DFT results

diffusion of the pair of substitutional Cu and a vacancy on Ta sites along the (11-22) twin boundary in WC-type TaN by RPBE (remark: not checked against measurements; not relaxed in its magnetic state) -> segregation energy referenced to the identical defect in bulk TaN (negative values favor segregation) -3.33 eV